Formula, Symmetry, Functional, Calculated least direct gap [eV], Calculated band gap with spin-orbit coupling [eV], Calculated least direct gap with spin-orbit coupling [eV]
BeIBr, Ima2, HSE06, 5.61, 5.29, 5.37
Bi2OSe2, P4/nmm, HSE06, 1.11, 0.46, 0.46